Computed values

Calculations on FeZnP2O7 (space group P-1, triclinic) with r²SCAN+U yield a u_rms(Zn) along a at 298 K of 0.089 Å, a b-axis RMS displacement of Zn at 298 K of 0.074 Å, a root mean square atomic displacement (Zn, ∥ c, 298 K) of 0.096 Å, a u_rms(Fe) along a at 298 K of 0.086 Å, a b-axis RMS displacement of Fe at 298 K of 0.076 Å and a root mean square atomic displacement (Fe, ∥ c, 298 K) of 0.096 Å. With r2SCAN meta-GGA, we obtain for AlFeLa3S7 (space group P63, hexagonal) a formation energy per atom of -1.96 eV per atom. Calculations on UPd3Rb2S6 (space group Fmmm, orthorhombic) with r²SCAN+U and PBEsol+U yield a low-frequency dielectric constant of 13.6. With r²SCAN and r²SCAN+rVV10, we obtain for VBaCsS4 (space group Pnma, orthorhombic) a high-frequency dielectric constant ε∞ of 4.64, an ionic dielectric constant of 5.00, a n of 2.15, an optical birefringence of 0.092, a normal-incidence reflectivity from ε∞ of 0.134 and an electronic polarizability volume of 26.5 Å³ per formula unit.